Simulation summary

the reaction IrCp(CO)2* → IrCp(CO)* + CO* on Ir(211) precovered with 7.7 O per nm², 1.82 nm² cell by harmonic transition-state theory on optB88-vdW//rev-vdW-DF2 (remark: the same calculation in rev-vdW-DF2 missed its lab check on clean surfaces' barriers; may be too fast, as any rise to the separated fragments isn't counted) -> common logarithm of the reaction probability per surface collision from the gas phase at 300 °C, layer blocking not included 0.0
(CH3)3CNH2(a) → (CH3)3CNH(a) + H(a) on the Mo(110) surface with a preadsorbed bromine density of 5.3 atoms/nm², in-plane cell area 1.12 nm² by harmonic transition-state theory on RPBE//rev-vdW-DF2 (remark: the layer rearranges into a higher form than its reference, and a lower one may exist; any barrier to entering the layer is left out; may be too fast, as any rise to the separated fragments isn't counted) -> common logarithm of the reaction probability per surface collision from the gas phase at 300 °C, layer blocking not included -17.2
reaction Ru(PhEt)(chd)* → Ru(chd)* + PhEt* on Ru(10-15) precovered with 11.8 H per nm², 1.69 nm² cell, PhEt: ethylbenzene, chd: 1,3-cyclohexadiene by harmonic transition-state theory on optB88-vdW//rev-vdW-DF2 (remark: the same calculation in rev-vdW-DF2 missed its lab check on clean surfaces' barriers; the barrier may be too high, as the path starts above the reactants' lowest state; any barrier to entering the layer is left out; may be too fast, as any rise to the separated fragments isn't counted) -> common logarithm of the reaction probability per surface collision from the gas phase at 300 °C, layer blocking not included 0.0
reaction SiH3OC(CH3)(CHC(CH3)(O))* → acac* + SiH3* on Ni/Si-terminated NiSi(010) (axes b < a < c), acac: acetylacetonate by harmonic transition-state theory on r²SCAN+rVV10//rev-vdW-DF2 (remark: the same calculation in rev-vdW-DF2 missed its lab check on barriers) -> log10 of the probability of reaction per surface impingement from the gas at 300 °C 0.0
reaction Rh(C2H4)2(acac)* → Rh(C2H4)2* + acac* on Rh(211) precovered with 1.7 acac per nm², 1.78 nm² cell, acac: acetylacetonate by harmonic transition-state theory on rev-vdW-DF2 (remark: this method missed its lab check on clean surfaces' barriers; a lower path may have been missed; any barrier to entering the layer is left out; DFT didn't follow the whole path; may be too fast, as any rise to the separated fragments isn't counted) -> common logarithm of the reaction probability per surface collision from the gas phase at 300 °C, layer blocking not included 0.0
SiH3N(CH3)2(ads) → SiH2N(CH3)2(ads) + H(ads) on WSi2(112) (tetragonal, Si termination, F precoverage 14.5 nm⁻²), in-plane cell area 1.24 nm² by harmonic transition-state theory on r²SCAN+rVV10//rev-vdW-DF2 (remark: the same calculation in rev-vdW-DF2 missed its lab check on clean surfaces' barriers; the layer has a lower arrangement that the search missed; the surface itself rearranges; the layer rearranges into a higher form than its reference, and a lower one may exist; may include a further rebuilding of the surface; any barrier to entering the layer is left out; may be too fast, as any rise to the separated fragments isn't counted) -> common logarithm of the reaction probability per surface collision from the gas phase at 300 °C, layer blocking not included -6.2
reaction AlH3(N(CH3)3)* → AlH3* + N(CH3)3* on Al-terminated θ-CuAl2(001) precovered with 3.3 (Cp) per nm², in-plane cell area 1.83 nm² by harmonic transition-state theory on optB88-vdW//rev-vdW-DF2 (remark: the same calculation in rev-vdW-DF2 missed its lab check on clean surfaces' barriers; the barrier may be far too high, as the path may not begin at the reactant's lowest pose; the saddle has no imaginary mode on a rigid slab; the surface itself rearranges; the layer rearranges into a higher form than its reference, and a lower one may exist; the search may have missed a lower arrangement of the layer; any barrier to entering the layer is left out; may be too fast, as any rise to the separated fragments isn't counted) -> common logarithm of the reaction probability per surface collision from the gas phase at 300 °C, layer blocking not included -4.5